Simulation summary

gaseous Co(CF3)(CO)2, name: dicarbonyl(trifluoromethyl)cobalt by ωB97M-V//ωB97X-D3(BJ) (remark: not checked against measurements; a ground state's spin is unsure) → adiabatic IE 7.94 eV
W2N [I41/amd], free-standing 1.13 nm thick (101) film, 18 atomic layers, both faces W-terminated and cut 0.94 Å above the next N/W layer by RPBE on rescaled r2SCAN geometries (remark: functionals differ widely on its moments) → N(EF) 0.564 states/(eV atom)
aminated m-HfO2(001) surface with bridging NH2 and bridging OH coverages of 3.8 and 3.8 nm⁻², respectively, Mo atom (bonded to 2 O and 2 Cl, and to O of the surface) of intact adsorbed MoO2Cl2, adsorbed at a surface density of 0.95 × 10¹⁴ per cm² by r2SCAN ΔSCF on r2SCAN+rVV10 geometries (remark: not checked against measurements; the surface is metastable, as it has a lower form; less sure, as electrons probably drifted into a level that the hole pulls down; less sure for a transition metal in a compound) → Mo 3d5/2 core-level shift relative to Mo bonded to 2 O and 2 Cl in gas-phase MoO2Cl2 -2.74 eV, final-state (relaxation) contribution to the Mo 3d5/2 binding-energy shift vs Mo bound to 2 O and 2 Cl in gaseous MoO2Cl2 -1.64 eV
clean Mo(110), band of the antisymmetric C-H stretch of CH2 bonded to C and three Mo (one mode per cell) at the reacting site after the step ZnEt2 → ZnEt* + Et*, 1.1 nm² per periodic cell by r2SCAN+rVV10 (remark: such values missed their lab check in r2SCAN+rVV10; the product may have lower forms) → ω_harm 2682 cm^-1, harmonic band position after H → D exchange 1982 cm^-1
gaseous GaCpCl2, name: dichloro(cyclopentadienyl)gallium by binary-encounter-Bethe (BEB) theory on G0W0 levels//ωB97X-D3(BJ) (remark: not checked against measurements) → total electron-impact ionization cross section at 70 eV 21.1 Å², total electron-impact ionization cross section at 100 eV 20.4 Å², total electron-impact ionization cross section at 200 eV 16.2 Å², total electron-impact ionization cross section at 500 eV 9.68 Å², total electron-impact ionization cross section at 1000 eV 5.95 Å²
tetragonal (P42/nmc) HfO2 with Y on 6.25% of the cation sites and Ta on 6.25% of the cation sites, clamped to the polar phase's (001) plane at 0% biaxial strain, in its own lowest orientation, one quasi-random Hf28Y2Ta2O64 cell by HSE06 on r2SCAN+rVV10 geometries (remark: not checked against measurements; the tetragonal cell is distorted, and is tetragonal only on average) → highest occupied state relative to that of the polar Pca2_1 film (anion alignment) -0.08 eV, conduction-band-minimum shift from the polar Pca21 film's value, anion-aligned 0.07 eV
Mg at the coincidence interface of Mo(110) with Ta-terminated WC-type TaN(0001), one solute atom per 1.05 nm², matched at 15:14 surface cells, rotated by 0.4°, TaN strained by 1.4% and -0.7% by RPBE (remark: the same calculation in r2SCAN missed its lab check; an idealized interface, with no sites tried inside the TaN) → Rice-Wang ΔW_sep per solute, solute retained on the cleaved TaN surface (< 0 embrittling) -1.42 eV
stepped Ag(100) surface with a single In adatom at a close-packed step by transition-state theory on PBEsol with r2SCAN+rVV10's prefactor (remark: the same calculation in r2SCAN+rVV10 missed its lab check on barriers) → edge-diffusion jump rate per path along the base of the step at 25 °C 1.5e+08 s⁻¹, edge-diffusion jump rate per path along the base of the step at 100 °C 1e+09 s⁻¹, edge-diffusion jump rate per path along the base of the step at 250 °C 9e+09 s⁻¹, edge-diffusion jump rate per path along the base of the step at 400 °C 3e+10 s⁻¹
amorphous In-Zn oxide (In:Zn = 5:1), Zn atom (bonded to 4 O; to 5 O without the defect; 2.25 Å from the defect) at interstitial H (charge -1; as a hydroxyl; nearest metals Zn at 2.2 Å, In at 2.4 Å, In at 2.5 Å, In at 2.7 Å and In at 3.1 Å) by LAK on r2SCAN geometries (remark: such values missed their lab check; a learned potential made the glass; the structure isn't a minimum in HSE06; it may ionize in a larger cell; metals trap two of the electrons, and in HSE06 such forms are almost never as stable as charge +1; includes a lasting rearrangement of the glass) → ⁶⁷Zn quadrupolar coupling constant C_Q 28.3 MHz
cyclo-CH2CH2CH2CH2CH2CH2_ads at the Ir(100) surface by rev-vdW-DF2 → ZPE change on adsorption -0.1 eV, net Bader charge of the adsorbate 0.11 e, change in work function due to adsorption of one adsorbate per 1.19 nm² -0.83 eV, maximum harmonic vibrational wavenumber of the adsorbate 2973 cm^-1
Mo(N(CH3)2)4/purge/SiH3Cl/purge thermal ALD process for Mo3Si on Mo3Si(110) (Si termination), doses: 10 Pa for 2 s then 100 Pa for 10 s, with 5 s purges by a mean-field microkinetic model on optB88-vdW//rev-vdW-DF2 (worse than guessing on published processes) (remark: this model missed its lab check; growth from the precursor alone may be false; the model has no sink for the precursor's carbon, so any that stays limits growth; some by-products' volatility is assumed; saturation is unsure, as dense layers rebuild the surface; unlimited, CVD-like growth from an endless supply of gas, off the film's composition, with solid C favoured; the precursor alone deposits more if its residues can form a compound; not yet steady) → net areal density of Mo atoms added per cycle at 200 °C 0.35 atoms/nm², net areal density of Si atoms added per cycle at 200 °C 0.69 atoms/nm²
amorphous InGaZnO_x (In/Ga/Zn molar ratio 1/3/6), Zn atom (bonded to 4 O; 2.62 Å from the defect) at interstitial H (charge -1; as a hydroxyl; nearest metals Zn at 2.5 Å, Zn at 2.6 Å, In at 2.7 Å, In at 2.8 Å and In at 3.1 Å) by r2SCAN (remark: such values missed their lab check; a learned potential made the glass; metals trap two of the electrons, and in HSE06 such forms are almost never as stable as charge +1) → ⁶⁷Zn quadrupolar coupling constant C_Q -13.5 MHz, quadrupolar asymmetry parameter ηQ 0.69
reaction Cu(dmap)2* → Cu(CH3N(CH3)CH2C(CH3)O)(dmap)* + H* on Al-terminated θ-CuAl2(001) precovered with 21.9 Cu per nm², 1.83 nm² cell, dmap: 1-dimethylamino-2-propoxide by optB88-vdW//rev-vdW-DF2 (remark: the same calculation in rev-vdW-DF2 missed its lab check on clean surfaces' barriers; the layer has a lower arrangement that the search missed; the barrier may be far too high, as the path may not begin at the reactant's lowest pose; the surface itself rearranges; the layer rearranges into a lower form than its reference; the layer is metastable; the clean surface was searched harder than the layer) → ΔETS relative to the clean surface (gas-phase reference for both) 0.52 eV
Al(CH3)3_ad on the CoAl(110) facet terminated by both Al and Co and already bearing CO at a surface density of 6.6 nm⁻², slab cell with a surface area of 0.91 nm² by optB88-vdW//rev-vdW-DF2 (remark: the same calculation in rev-vdW-DF2 missed its lab check on clean surfaces; an adsorbed state may be short-lived; it may split as it lands; it binds differently on the clean surface) → shift in adsorption energy vs. the clean surface (positive if weaker) 0.46 eV
amorphous In-Ga-Zn oxide (In:Ga:Zn = 3:1:2), O atom (bonded to 3 In and 1 Zn; to 4 In without the defect; 3.98 Å from the defect) at interstitial H (charge +1; as a hydroxyl; nearest metals Zn at 2.3 Å, Zn at 2.5 Å, Zn at 2.8 Å, Ga at 3.1 Å and Zn at 3.1 Å) by HSE06 on r2SCAN geometries (remark: such values missed their lab check; a learned potential made the glass) → C_Q(¹⁷O) 2.03 MHz
bare Co(0001), F atom (in F2S; bonded to S; one of 2 alike) of reacted SF4 (split into F2S (on Co) and 2 × F (on Co)), coverage 1.19 per nm² by r2SCAN+rVV10 (remark: other products may be lower) → d(F–S) 1.65 angstrom, height z (z = 0 at the top heavy atom of the adsorbate-free surface) 2.9 angstrom
a-Ni45Al30N25, melt-and-quench model, FM starting guess for the moments by PBEsol (remark: its elements have begun to separate, so it may depend on the cell's size; a learned potential made the glass) → minimum N–N pair distance r_min 2.66 angstrom, N–Al distance of closest approach 1.79 angstrom, N–Ni distance of closest approach 1.76 angstrom, minimum Al–Al pair distance r_min 2.49 angstrom, Al–Ni distance of closest approach 2.26 angstrom, minimum Ni–Ni pair distance r_min 2.24 angstrom
fluorinated (-111) surface of monoclinic ZrO2 with 18.0 F atoms per nm², reaction Zr* + 4 F* + 3 HCl(g) → Zr vacancy + ZrFCl3(g) + 3 HF(g) at a top Zr atom (originally bonded to 6 F; already out on the surface, 6.4 Å from its lattice site), for a reconstructed variant of the surface, lateral cell area 1.33 nm² by rev-vdW-DF2//r2SCAN+rVV10 (remark: r2SCAN+rVV10 missed its lab check on which materials etch; the surface has many rebuilt forms, and lower ones may exist; the surface is metastable, as it has a lower form) → energy change of the overall reaction per etched atom 2.69 eV
one H atom interacting with a free-standing 1H-WSe2 monolayer containing one V_Se on its top face, arriving from the lower side, at its landing site by r2SCAN+rVV10 → largest opposing on-site moment, absolute value inside the PAW augmentation sphere 0.10 Bohr magnetons, m_max in the PAW sphere 0.44 Bohr magnetons
substitutional W on Mo sites at the (114)[1-10] symmetric tilt grain boundary of C11b-MoSi2, solute on the most highly compressed Mo site, 0.81 nm² of boundary per solute atom by r2SCAN (remark: not checked against measurements) → solute binding energy relative to a substitutional site in bulk MoSi2, negative if bound 0.02 eV
Ga dangling bond with N_3 back-bonding and an added S, near the Si3N4/GaN interface on the polar faces, Si3N4/GaN interface 1, gallium-polar (0001) orientation of the GaN, 0.6 Å into the GaN by r2SCAN (remark: one site in one model; a metastable level in HSE06; a lower structure may be missing; the passivant also bonds to other atoms; its rebonding leaves an atom further out short of a bond; the same calculation in HSE06 missed its lab check) → trap energy ET − EV for the +1/0 transition, with respect to the GaN valence band 1.29 eV
hydroxylated α-Al2O3(0001), with 15.3 bridging OH per nm², those unreacted O-H bonds that were held in place (14 per cell) around the step O-SiMe3* + TiCl4 → O-TiCl3* + SiMe3Cl (earlier: SiMe3(NMe2) binds at O-H and loses NMe2 as HNMe2), 1.4 nm² cell by finite-field PBEsol (remark: not checked against measurements; the product may have lower forms; each bond is taken as a local mode) → total IR int. of their str. modes (after step, out-of-plane E-field) 100 km/mol
α-cristobalite SiO2(101) surface with 4.9 single silanol groups per nm², band of the O-H stretch of OH bonded to Si (2 modes per cell) at the reacting site after the step O-SiMe3* + WF6 → O-WF5* + SiMe3F (earlier: SiMe3(NMe2) binds at O-H and loses NMe2 as HNMe2), 1.6 nm² per periodic cell by PBEsol (remark: the product may have lower forms) → d_avg of the bonds involved in the stretching mode 0.972 angstrom
bare A face of InP(111) reconstructed with 2×2 periodicity, neutral As atom on P's site, in-plane supercell area 1.80 nm² by RPBE//r2SCAN+rVV10 (remark: r2SCAN+rVV10 missed its lab check) → segregation energy from the sixth atomic layer to the second atomic layer (a fourfold site), negative if favourable -0.08 eV, energy of segregation from the sixth to the second atomic layer at a threefold site, negative when favourable -0.26 eV, segregation energy from the sixth to the fourth atomic layer, negative if favourable -0.04 eV